{"compound": "rhombohedral Al4C3", "system": "-3% biaxial strain parallel to (10-10)", "method": "DFT-r2SCAN", "strain normal to the (10-10) plane [%]": 1.628}
{"compound": "SrZnO2", "space_group": "R-3m", "system": "-1% biaxial strain parallel to (10-10)", "method": "DFT-r2SCAN", "strain normal to the (10-10) plane [%]": 1.065}
{"compound": "LaLiSTe", "space_group": "R-3m", "system": "+1.5% biaxial strain parallel to (10-10)", "method": "DFT-HSE06", "strain normal to the (10-10) plane [%]": -1.363}
{"compound": "Sn5S2Se2Te", "space_group": "R3m", "system": "+1.2% biaxial strain parallel to (10-10)", "method": "DFT-r2SCAN", "strain normal to the (10-10) plane [%]": -0.942}
{"compound": "calcite CaCO3", "system": "+1.5% biaxial strain parallel to (10-10)", "method": "DFT-r2SCAN", "strain normal to the (10-10) plane [%]": -1.406}
{"compound": "delafossite AgAlO2", "space_group": "R-3m", "system": "-1.5% biaxial strain in the (10-10) plane", "method": "DFT-r2SCAN", "strain normal to the (10-10) plane [%]": 0.770}
{"compound": "In3Al2As3Sb2", "space_group": "R3m", "system": "+3% biaxial strain parallel to (10-10)", "method": "DFT-r2SCAN", "strain normal to the (10-10) plane [%]": -2.018}
{"compound": "CdZnSeTe", "space_group": "R3m", "system": "+0.8% biaxial strain in the (10-10) plane", "method": "DFT-r2SCAN", "strain normal to the (10-10) plane [%]": -0.716}